Computed values

AgAuNb2S4 in P-3m1
functional: r2SCAN meta-GGA
L*: 67
color coordinate a*: 4
color parameter b*: 8
chroma C*: 9

Nb3 Ru1 V8 in R3m, No. 160
functional: r2SCAN meta-GGA
L*: 83
color coordinate a*: -1
color parameter b*: 5
chroma C*: 5